r²SCAN gives V_N^{0} (next to 3 Hf and 3 Nb) in Hf3ZrNb2N6 (P-6m2) (48-atom cell, from the pure elements) (remark: doubtful) a defect formation enthalpy ΔH_f of 3.14 eV.